Task: estimate the TASK on r2SCAN+rVV10 geometries result for a ferroelectric Pca2_1 ZrO2(001) film sandwiched between Pd(111) electrodes under short-circuit conditions (8 cation planes thick, fcc Pd strained to fit the film, abrupt single-domain model, polarization counted from cubic fluorite) (remark: the same calculation in r2SCAN+rVV10 missed its lab check; the electrode is strained by up to 5.9%; includes any change in the interface's bonding).
Answer: electron barrier with polarization pointing away from the electrode minus that with it pointing toward the electrode -0.36 eV